First-principles data

A neutral Se vacancy (site 1 of 2) in a sheet of HBiSe2O6 (30-atom cell) was studied in GGA-PBEsol, where its theoretical E_LUMO − E_HOMO equals 1.267 eV.

Pd at a substitutional site (12-fold site) in β-tungsten (1 in 32) was studied in HSE, where its DOS near EF (about ±0.4 eV) equals 0.341 states/eV per atom.

A sheet of NbSn2S4Se2 (space group C2/m) (1 layer) was studied in HISS, where its DOS near EF (about ±0.2 eV) equals 0.161 states/eV per atom.

Within PBEsol+DMFT, Ti2Al5 (space group C2/m) is found to have a long-time d-shell moment in the paramagnet (maximum over sites) of 0.160 Bohr magnetons, a largest instantaneous d-shell moment m_inst of 1.656 Bohr magnetons and an effective mass enhancement of 1.140.

Ge replacing In in Mg2AuIn (space group P4/mmm) (1 in 8) was studied in r2SCAN+SOC (remark: doubtful), where its energy of substitution equals 0.38 eV.

A neutral Ir-site vacancy in SrIrRh2Ga4 (space group R-3m) (32-atom cell) was studied in HSE, where its DOS near EF (about ±0.4 eV) equals 0.284 states/eV per atom.

MgTl2SiSe4 (space group I-42m) was studied in LDA, where its formation energy from the elements equals -0.62 eV per atom.

Within GGA-PBEsol, Mn replacing Cu in TaCuAl6 (space group P4/mmm) (1 in 4) is found to have a DOS near EF (about ±0.4 eV) of 0.482 states/eV per atom.

Within HSE, Ni replacing Au in RbKAuSb (space group Amm2) (1 in 8) is found to have a theoretical largest Eg near the Fermi energy of 1.552 eV, a theoretical E_LUMO − E_HOMO of 1.552 eV, a net spin magnetic moment per cell of 1 Bohr magnetons and a maximum local spin moment of 0.979 Bohr magnetons.

Within GGA-PBEsol, Pb substituting for As (8-fold site) in Ta2As3P (space group C2/m) (1 in 18) is found to have a DOS near EF (about ±0.4 eV) of 0.222 states/eV per atom.

A sheet of MgNi3F8 (space group R-3m) (1 layer) was studied in r2SCAN+rVV10, where its mean nearest-neighbor separation equals 1.999 angstrom, its z_max − z_min of the atomic positions equals 1.965 angstrom and its unit-cell edge length a equals 6.080 angstrom.

the Sc2ZnN(0 0 1) surface (space group Cmcm) (6.6 Å film) was studied in r2SCAN+D3(BJ), where its DOS near EF (about ±0.2 eV) equals 0.809 states/eV per atom.